the (10-10) BaMgAu<sub>2</sub> surface in R-3m (8.1 Å thick) was studied in DFT-r2SCAN, where its work function equals 3.12 eV. The (100) surface of NpFe2Ge2 in I4/mmm (4.0 Å film) was studied in DFT (LDA), where its surface energy equals 1.27 J/m². Within DFT-HSE06, L12-ordered Fe<sub>3</sub>Pt (remark: doubtful: the cells may be in different spin or electronic states, so their differences needn't come from the stated change) is found to have a density of states within about 0.4 eV of the Fermi energy of 0.583 states/eV per atom and a near-E<sub>F</sub> spin polarization of -73.91 %. Within SG4, VNi<sub>2</sub> in C2/m is found to have a density of states within about 0.4 eV of the Fermi energy of 0.873 states/eV per atom.